Computed values

Q: What does r2SCAN+rVV10 give for CaLaRh (P3m1)?
A: The mean Bader basin volume (Ca) is 20.6 Å³, the mean Bader basin volume (La) is 37.5 Å³ and the mean Bader basin volume (Rh) is 37.2 Å³.

Q: What does DFT-r2SCAN give for monoclinic Zr2Ru3Ga2 (C2/m)?
A: The mean Bader basin volume (Zr) is 13.1 Å³, the mean Bader basin volume (Ru) is 19.7 Å³ and the mean Bader basin volume (Ga) is 14.5 Å³.

Q: What does DFT-r2SCAN give for hexagonal ScRhAu (P6_3/mmc)?
A: The mean Bader basin volume (Sc) is 9.9 Å³, the mean Bader basin volume (Rh) is 19.7 Å³ and the mean Bader basin volume (Au) is 20.6 Å³.

Q: What does DFT-r2SCAN give for tetragonal Mn12P5 (I4/m)?
A: The mean Bader basin volume (Mn) is 10.8 Å³ and the mean Bader basin volume (P) is 16.0 Å³.